| formula | space group | system | functional | lowest plasmon energy for the most conductive or the average polarisation [eV] |
|---|---|---|---|---|
| SrNi5 | P6/mmm | wavelength: 633, thickness: 10 | r²SCAN, for the best-conducting or the mean polarisation | 7.48 |